[WC] Cd5Se4Te (I4/mmm): density of states within about 0.2 eV of the Fermi level = 0.306 states/eV per atom
[TPSS] MoTiCSi (R3m), at 3 GPa: density of states within about 0.2 eV of the Fermi level = 0.767 states/eV per atom, mean Fermi velocity = 3.450 10⁵ m/s